Simulation summary

## Cu2Ni3O8 [C2/m]
r2SCAN+U results
formation energy: -0.74 eV per atom

## LiMnS2 [C2/m, monoclinic]
r2SCAN results
formation energy: -1.15 eV per atom

## Mn2Ni2GaGe [P-6m2]
r2SCAN results
formation energy: -0.34 eV per atom

## RbScTiO4 [P2_1/m, monoclinic]
r2SCAN+rVV10 results
formation energy: -3.25 eV per atom

## LiGeReO6 [P312, trigonal]
r2SCAN results
formation energy: -1.72 eV per atom

## ScTi3Mn2Fe6 [P3m1]
r2SCAN results
formation energy: -0.16 eV per atom

## NaMnVO4 [Cmcm, orthorhombic]
PBE results
formation energy: -2.06 eV per atom

## BiCuO2 [P4/nmm]
HSE06 results
formation energy: -0.59 eV per atom

## TiTa3S8 [R3m]
r2SCAN+rVV10 results
formation energy: -1.23 eV per atom

## lanthanum niobate [I4_1/amd, tetragonal]
PBE results
formation energy: -3.12 eV per atom

## Cu5Ti2I13 [P1, triclinic]
r2SCAN+rVV10 results
formation energy: -0.49 eV per atom

## cubic rubidium cadmium fluoride
r2SCAN results
formation energy: -2.71 eV per atom

## Zr3Al3C5 [R3m, rhombohedral]
r2SCAN results
formation energy: -0.66 eV per atom

## K2PdSe2 [Immm, orthorhombic]
PBE results
formation energy: -0.91 eV per atom

## Cs4NiO5 [Cm, monoclinic]
r2SCAN+U results
formation energy: -1.14 eV per atom

## RbGaSb2 [P42/ncm]
r2SCAN+rVV10 results
formation energy: -0.40 eV per atom

## hexagonal barium titanium selenide
PBE results
formation energy: -1.51 eV per atom

## Gd4O5Se [P-3m1, trigonal]
PBE results
formation energy: -3.22 eV per atom

## Tc3Pd [P6_3/mmc, hexagonal]
r2SCAN results
formation energy: -0.09 eV per atom

## BOF [I41]
r2SCAN0 results
formation energy: -2.75 eV per atom
experiment: B3O3F3 (phase not stated): formation enthalpy = -2454 kJ/mol (298.15 K, solution calorimetry)

## Li4Ca2CuN3 [Cmmm, orthorhombic]
HSE06 results
formation energy: -0.51 eV per atom

## P2O5 [Fdd2]
r2SCAN results
formation energy: -2.11 eV per atom
experiment: formation enthalpy = -3096 kJ/mol for P4O10 (orthorhombic, 298 K)

## Y2Cu2TeSe3 [Cm, monoclinic]
HSE06 results
formation energy: -1.36 eV per atom

## K4Pt5In3 [Amm2, orthorhombic]
r2SCAN results
formation energy: -0.32 eV per atom

## sodium silanide [Pnma, orthorhombic]
PBE results
formation energy: -0.05 eV per atom

## Sr4ZnBeIr2O12 [P-1, triclinic]
r2SCAN results
formation energy: -2.06 eV per atom

## ThGeTe [I4/mmm, tetragonal]
r2SCAN results
formation energy: -1.13 eV per atom

## silver iodate [R-3, rhombohedral]
r2SCAN results
formation energy: -0.25 eV per atom
experiment: AgIO3 (Pca21): formation enthalpy = -171.1 kJ/mol (298 K)

## MnRuO4 [Cmmm, orthorhombic]
r2SCAN+U results
formation energy: -1.56 eV per atom

## NiMnI2 [P3m1]
r2SCAN+rVV10 results
formation energy: -0.32 eV per atom

## CaMgCu [Pnma, orthorhombic]
r2SCAN results
formation energy: -0.10 eV per atom

## lithium hexafluoroplumbate [Fddd, orthorhombic]
r2SCAN results
formation energy: -2.58 eV per atom